First-principles data

HSE06 on r2SCAN+rVV10 geometries predicts that antipolar orthorhombic (Pbca) ZrO2 with Y on 12.5% of the cation sites and compensating vacancies on 3.12% of the O sites, with the dopants filling adjacent cation planes in turn, normal to the polar phase's c axis (Zr₂₈Y₄O₆₂ supercell, cell shape and volume relaxed to zero stress) (remark: not checked against measurements) has a theoretical band gap (counting any defect levels) of 5.21 eV. DFT (PBEsol) gives Hf₀.₅Zr₀.₅O₂ in the orthorhombic Pbcn structure with 6.25% Gd and 6.25% Ta substitution on the cation sublattice (relaxed lattice parameters and positions (zero stress), one Hf₁₄Zr₁₄Gd₂Ta₂O₆₄ SQS, no configurational averaging) (remark: not checked against measurements; 4f levels left out) a theoretical band gap (counting any defect levels) of 4.19 eV.